First-principles data

* Ce6LuGa (Fm-3m): DFT-PBEsol E_form -0.03 eV per atom
* KYI3 (P6322): DFT (r2SCAN) average volume per atom 45.7 Å3/atom
* SrAgP (P-6m2): r2SCAN+rVV10 mass density 5.39 g cm⁻³, decomposition energy (negative if stable) 47 meV atom⁻¹, cohesive energy Ec 3.73 eV per atom, Fermi-level density of states 0.11 per eV per atom
* Cs2LiYBr6 (Fm-3m): r2SCAN+rVV10 (remark: without LO-TO splitting) highest-frequency Γ mode without LO–TO splitting 228 cm-1
* Li2Pb2Te3 (P-3m1): DFT (r2SCAN) static dielectric constant ε0 53.1
* SrOsRhP2 (P3221): DFT (r2SCAN) average volume per atom 18.4 Å3/atom
* RbSbF6 (R-3): G0W0 from r2SCAN theoretical difference between the direct and fundamental G0W0 band gaps without excitonic effects 0.03 eV
* Cs2TeI2Cl4 (P-1): r2SCAN+rVV10 E_form -1.35 eV per atom
* MoP2H (R-3m): r2SCAN+rVV10 mass density 4.51 g cm⁻³, decomposition energy (negative if stable) 77 meV atom⁻¹, cohesive energy Ec 4.22 eV per atom
* AgHgSBr (Pmma): hybrid DFT (HSE06) theoretical direct band gap 2.69 eV
* LuNiZnIn4 (P4/mmm): DFT-PBEsol theoretical Eg 0.00 eV
* Ag3IBr3Cl (Aem2): r2SCAN+rVV10 total magnetic moment per atom 0.00 μB/atom
* LiCuO (F-43m): DFT (r2SCAN) mass density 4.95 g cm⁻³, decomposition energy (negative if stable) 420 meV atom⁻¹, cohesive energy Ec 3.65 eV per atom
* Tl-1201 (TlSr2CuO5) (P4/mmm): r2SCAN+rVV10 theoretical Eg 0.00 eV
* SrCaSi (Pnma): r2SCAN with independent particles and r2SCAN's gap ion-clamped dielectric constant within the independent-particle approximation (IPA) 13.03, polarization-dependent absorption edge shift 0.75 eV
* PbLaO2Br (Cmcm): hybrid DFT (HSE06) static dielectric constant ε0 20.6